Computed values

## InBrCl2 (Fddd, no. 70), (111) surface
DD-RSH-CAM, as a correction to r²SCAN+rVV10 results
DD-RSH-CAM ionization potential: 9.67 eV
EA (DD-RSH-CAM): 4.00 eV